DFT results

Formula	Symmetry	System	Method	Remark	Defect formation energy [eV]
CaLaRh2	P4/mmm	v_Ca⁰ defect, 32-atom supercell, referenced to the pure elements	PET-OMat-S (machine-learned potential)	-	2.57
MgSe2	R-3m	v_Mg⁰ defect, supercell size: 24 atoms, chemical potential limit: Se-rich	PET-OMAD-S (machine-learned potential)	doubtful: the cell's symmetry or starting geometry may have kept it from a lower structure	1.19
Sr3GeO5	P-43m	v_Sr⁰ defect, 36-atom supercell, referenced to the pure elements	HSE06	-	7.28
ZnGaAlSe3Te	P1	neutral Se vacancy (site 1 of 3), 35-atom cell, from the pure elements	rMS-RPBEl	doubtful: it includes the strain energy of another functional's geometry	2.54